## amorphous gallium-zinc oxide (5:1 Ga:Zn), Ga atom (bonded to 4 O at 1.81 to 2.02 Å), defect-free, quenched sample 8
r²SCAN results
remark: such values missed their lab check; a learned potential made the glass
nuclear quadrupole coupling constant C_Q of ⁷¹Ga: 38.9 MHz
asymmetry parameter of the nuclear quadrupole interaction: 0.46

## amorphous Ga2O3, Ga atom (bonded to 5 O; 2.92 Å from the defect) at interstitial H (charge +1; as a hydroxyl; nearest metals Ga at 2.3 Å, Ga at 2.6 Å, Ga at 2.7 Å, Ga at 2.7 Å and Ga at 2.9 Å)
HSE06 on r2SCAN geometries results
remark: such values missed their lab check; a learned potential made the glass
nuclear quadrupole coupling constant C_Q of ⁷¹Ga: 11.7 MHz

## amorphous gallium-zinc oxide (2:1 Ga:Zn), Ga atom (bonded to 4 O at 1.80 to 1.91 Å), defect-free, quenched sample 6
HSE06 on r2SCAN geometries results
remark: such values missed their lab check; a learned potential made the glass
nuclear quadrupole coupling constant C_Q of ⁷¹Ga: 19.0 MHz